Simulation summary

cubic GaAs, H_As, charge-neutral defect, H relaxed from the lattice site to an interstitial-like position next to a vacancy | DFT-HSE06 (remark: from a small supercell, whose images affect the defect strongly; rough, as an atom is too loosely held to be harmonic) | H self-force constant along the softest principal axis: 0.9 eV/Å² | intermediate principal value of the onsite force-constant tensor Φii of the hydrogen atom: 1.0 eV/Å² | H self-force constant along the stiffest principal axis: 11.8 eV/Å²